With GGA-PBEsol, we obtain for the (11-20) surface of trigonal Al6CoNiRu [P3m1, no. 156] (6.0 Å film) (remark: doubtful) a near-Fermi-level density of states (DOS, window half-width ≈ 0.2 eV) of 0.534 states/eV per atom.
Calculations on a (111) slab of Ni3Pd (about 8 Å thick, with Cu for the outermost Ni) with GGA-PBE yield a near-Fermi-level density of states (DOS, window half-width ≈ 0.2 eV) of 1.230 states/eV per atom, a DOS spin polarization near EF of -69.54 % and a highest spin moment of any atom of 0.601 μ_B.
Calculations on bcc Fe with GGA-PBEsol yield a near-Fermi-level density of states (DOS, window half-width ≈ 0.2 eV) of 0.951 states/eV per atom, a mean Fermi speed of 4.146 10⁵ m/s, a DOS spin polarization near EF of 44.88 % and a highest spin moment of any atom of 2.101 μ_B. Measurements on Fe (Im-3m) find an ordered moment of 2.22 μB (bcc, for Fe, polarised neutron diffraction).
With GGA-PBEsol, we obtain for the (110) surface of L10 NiCu [P4/mmm] (3.5 Å film) (remark: doubtful) a near-Fermi-level density of states (DOS, window half-width ≈ 0.2 eV) of 1.832 states/eV per atom.
Calculations on the (110) surface of orthorhombic Pd3Pt2 [Immm, no. 71] (9.1 Å film) with GGA-PBEsol (remark: doubtful) yield a near-Fermi-level density of states (DOS, window half-width ≈ 0.2 eV) of 2.036 states/eV per atom.
With r²SCAN, we obtain for the (001) surface of bcc In (11.2 Å film) (remark: doubtful) a near-Fermi-level density of states (DOS, window half-width ≈ 0.2 eV) of 0.478 states/eV per atom.
With GGA-PBEsol, we obtain for the (001) surface of monoclinic Ge2NiRu [P21, no. 4] (9.5 Å film) a near-Fermi-level density of states (DOS, window half-width ≈ 0.2 eV) of 0.601 states/eV per atom.
With PBE+D3(BJ), we obtain for the (010) surface of Ba2CuO3 [Immm] (4.1 Å film) a near-Fermi-level density of states (DOS, window half-width ≈ 0.2 eV) of 0.768 states/eV per atom.
With r²SCAN, we obtain for the (010) surface of orthorhombic CSiZr2 [Pmc21, no. 26] (10.1 Å film) a near-Fermi-level density of states (DOS, window half-width ≈ 0.2 eV) of 0.434 states/eV per atom.
With LDA, we obtain for the (100) surface of monoclinic Co3Pd4 [C2/m, no. 12] (10.5 Å film) a near-Fermi-level density of states (DOS, window half-width ≈ 0.2 eV) of 1.228 states/eV per atom, a DOS spin polarization near EF of -75.30 % and a highest spin moment of any atom of 1.904 μ_B.
With GGA-PBEsol, we obtain for hexagonal CoNi [P-6m2, no. 187] a near-Fermi-level density of states (DOS, window half-width ≈ 0.2 eV) of 1.002 states/eV per atom, a mean Fermi speed of 3.277 10⁵ m/s, a DOS spin polarization near EF of -69.83 % and a highest spin moment of any atom of 1.759 μ_B. In experiments on CoNi (Fm-3m), the ordered moment is 1.8 μB (for Co, neutron diffraction).
With GGA-PBEsol, we obtain for the (10-10) surface of hexagonal BiPd [P63/mmc, no. 194] (7.4 Å film) a near-Fermi-level density of states (DOS, window half-width ≈ 0.2 eV) of 0.791 states/eV per atom.